Computed values

Crystal; Space group; System; Theory; Remark; Result
SrNbO3; No. 221; on the lattice of SrFeO3; DFT (PBE); doubtful; DOS within ~0.2 eV of E_F 0.200 states/eV per atom
BaYAgCuO5; No. 99; +1% biaxial strain in the (001) plane; SCAN; doubtful; DOS within ~0.2 eV of E_F 0.276 states/eV per atom
Pd6Ge2Si; P-6; -; SCAN; -; DOS within ~0.2 eV of E_F 0.206 states/eV per atom
ScVMnOs; F-43m; -; DFT (PBE); doubtful; "DOS within ~0.2 eV of E_F 0.672 states/eV per atom; average band velocity magnitude at E_F 3.637 10⁵ m/s; near-E_F spin polarization -62.77 %; max. atomic spin moment m_s 1.546 μ_B"
PbGe2SnTe5; No. 156; -; DFT (LDA); doubtful; DOS within ~0.2 eV of E_F 0.503 states/eV per atom
MgAl; No. 166; -; DFT (PBE); -; "DOS within ~0.2 eV of E_F 0.386 states/eV per atom; average band velocity magnitude at E_F 12.85 10⁵ m/s"
HfWFe2; P4/mmm; -; DFT (PBEsol); -; "DOS within ~0.2 eV of E_F 0.799 states/eV per atom; average band velocity magnitude at E_F 3.148 10⁵ m/s; near-E_F spin polarization 62.38 %; max. atomic spin moment m_s 1.085 μ_B"
V2FeAu; No. 123; -; DFT (PBE); -; "DOS within ~0.2 eV of E_F 1.329 states/eV per atom; average band velocity magnitude at E_F 2.508 10⁵ m/s; near-E_F spin polarization 18.76 %; max. atomic spin moment m_s 1.275 μ_B"
WAl3N2; No. 44; -; LAK; -; DOS within ~0.2 eV of E_F 0.378 states/eV per atom
PtZnSn8; No. 21; on the lattice of NiZnSn8; DFT (PBEsol); -; DOS within ~0.2 eV of E_F 0.457 states/eV per atom
TaNb2N3; No. 164; at 10 GPa; DFT (LDA); -; DOS within ~0.2 eV of E_F 0.435 states/eV per atom
NaAs; No. 216; -; LAK; -; "DOS within ~0.2 eV of E_F 2.233 states/eV per atom; average band velocity magnitude at E_F 2.442 10⁵ m/s"
Sr2ZrRuO6; I4/m; +4.5% biaxial strain in the (001) plane; DFT (PBEsol); -; "DOS within ~0.2 eV of E_F 0.269 states/eV per atom; near-E_F spin polarization -92.29 %; max. atomic spin moment m_s 1.039 μ_B; ΔE vs. the undeformed cell 49.22 meV per atom; half-trace of the in-plane stress tensor (compression negative) 12.90 GPa"
La2FeAlO6; No. 123; at 4 GPa; DFT (PBE); -; "DOS within ~0.2 eV of E_F 0.252 states/eV per atom; near-E_F spin polarization -57.63 %"
SnNbMoSe6; No. 156; at 2 GPa; vdW-DF-cx; -; DOS within ~0.2 eV of E_F 0.423 states/eV per atom
TaCrMoC3; No. 156; -1% biaxial strain in the (0001) plane; DFT (PBE); -; "DOS within ~0.2 eV of E_F 0.475 states/eV per atom; near-E_F spin polarization 3.88 %; max. atomic spin moment m_s 1.516 μ_B; ΔE vs. the undeformed cell 3.190 meV per atom; half-trace of the in-plane stress tensor (compression negative) -5.063 GPa"